[PBEsol] NiAg2Cu4 [R3m]: volume per atom = 12.9 Å^3/atom
[PBEsol] In4Al2Sb3As3 [P-4m2] (remark: doubtful): imaginary part of the refractive index at 589 nm = 1.310